Calculated properties

the gas-phase ligand exchange MoO2Br2 + TiCl4 → MoO2BrCl + TiBrCl3 / CCSD(T)//ωB97X-D3(BJ) (remark: not checked against measurements) / reaction enthalpy at 298 K: 4.3 kJ/mol
reaction of SiH2I2 with HBr to form SiH2BrI and HI in the gas phase / PBE0-D3(BJ)//ωB97X-D3(BJ) / reaction enthalpy at 298 K: -7.1 kJ/mol
reaction of HfI4 with H2O2 to form Hf(OOH)I3 and HI in the gas phase / r2SCAN-D4//ωB97X-D3(BJ) (remark: the same calculation in ωB97M-V missed its lab check on transition metals' reaction enthalpies) / reaction enthalpy at 298 K: -23.3 kJ/mol
gas-phase ligand-exchange reaction HfI4 + SiCl4 → HfClI3 + SiCl3I / PBE0-D3(BJ)//ωB97X-D3(BJ) (remark: not checked against measurements) / reaction enthalpy at 298 K: 3.4 kJ/mol
gas-phase ligand-exchange reaction Si(CH2CH3)(CH3)3 + Zn(C2H5)2 → Si(CH2CH3)2(CH3)2 + Zn(C2H5)(CH3) / CCSD(T)//ωB97X-D3(BJ) (remark: not checked against measurements) / reaction enthalpy at 298 K: -8.5 kJ/mol
gas-phase ligand-exchange reaction SiBr4 + AlI3 → SiBr3I + AlBrI2 / PW6B95-D3(BJ)//ωB97X-D3(BJ) (remark: not checked against measurements) / reaction enthalpy at 298 K: 1.3 kJ/mol
gas-phase ligand exchange Ni(tmeda)Cl2 + Al(C2H5)3 → Ni(tmeda)(C2H5)Cl + Al(C2H5)2Cl, tmeda: tetramethylethylenediamine / r2SCAN-D4//ωB97X-D3(BJ) (remark: not checked against measurements; a ground state's spin is unsure) / reaction enthalpy at 298 K: 16.6 kJ/mol
protolytic cleavage of a ligand from ZrCl4 by (CH3)3CNH2 yielding Zr((CH3)3CNH)Cl3 and HCl in the gas phase / PW6B95-D3(BJ)//ωB97X-D3(BJ) (remark: the same calculation in ωB97M-V missed its lab check on transition metals' reaction enthalpies) / reaction enthalpy at 298 K: 60.3 kJ/mol
gas-phase conversion of TaI5 to Ta(SiCl3)I4 via silylation by SiHCl3 with release of HI / PBE0-D3(BJ)//ωB97X-D3(BJ) (remark: not checked against measurements; an atom bridges the metal and another atom in the product) / reaction enthalpy at 298 K: 93.4 kJ/mol
the gas-phase protolysis WCl6 + (CH3)3CNH2 → W((CH3)3CNH)Cl5 + HCl / ωB97M-V//ωB97X-D3(BJ) (remark: this method missed its lab check on transition metals' reaction enthalpies) / reaction enthalpy at 298 K: -18.8 kJ/mol / Gibbs energy of reaction at 100 °C and 1 bar: -14.3 kJ/mol / Gibbs energy of reaction at 200 °C and 1 bar: -12.7 kJ/mol / Gibbs energy of reaction at 300 °C and 1 bar: -11.2 kJ/mol / Gibbs energy of reaction at 400 °C and 1 bar: -9.7 kJ/mol
gas-phase protolysis TiH2CpCl + H2 → TiH3Cp + HCl / ωB97M-V//ωB97X-D3(BJ) (remark: this method missed its lab check on transition metals' reaction enthalpies) / reaction enthalpy at 298 K: 199.9 kJ/mol / Gibbs energy of reaction at 100 °C and 1 bar: 187.4 kJ/mol / Gibbs energy of reaction at 200 °C and 1 bar: 184.2 kJ/mol / Gibbs energy of reaction at 300 °C and 1 bar: 181.0 kJ/mol / Gibbs energy of reaction at 400 °C and 1 bar: 177.9 kJ/mol
gas-phase reaction CH2CCHNH2 → CH2CCH + NH2 / r2SCAN-D4//PBE0-D3(BJ) (remark: not checked against measurements) / reaction enthalpy at 298 K: 301.1 kJ/mol
gas-phase ligand-exchange reaction GaH2(CH3) + SiH4 → GaH3 + SiH3CH3 / PW6B95-D3(BJ)//ωB97X-D3(BJ) (remark: not checked against measurements) / reaction enthalpy at 298 K: -7.2 kJ/mol
oxidative addition reaction IrCl(CO)2 + CH4 → IrH(CH3)Cl(CO)2 in the gas phase / PBE0-D3(BJ)//ωB97X-D3(BJ) (remark: the same calculation in ωB97M-V missed its lab check on transition metals' reaction enthalpies) / reaction enthalpy at 298 K: 0.7 kJ/mol
gas-phase ligand-exchange reaction HfH2(CH3O)2 + AlH3 → HfH3(CH3O) + AlH2(CH3O) / ωB97M-V//ωB97X-D3(BJ) (remark: not checked against measurements) / reaction enthalpy at 298 K: 65.6 kJ/mol / Gibbs energy of reaction at 100 °C and 1 bar: 64.8 kJ/mol / Gibbs energy of reaction at 200 °C and 1 bar: 63.8 kJ/mol / Gibbs energy of reaction at 300 °C and 1 bar: 62.6 kJ/mol / Gibbs energy of reaction at 400 °C and 1 bar: 61.4 kJ/mol
reaction of Hf(CH3O)4 with PH3 to form Hf(CH3O)3(PH2) and CH3OH in the gas phase / PBE0-D3(BJ)//ωB97X-D3(BJ) (remark: the same calculation in ωB97M-V missed its lab check on transition metals' reaction enthalpies) / reaction enthalpy at 298 K: 99.7 kJ/mol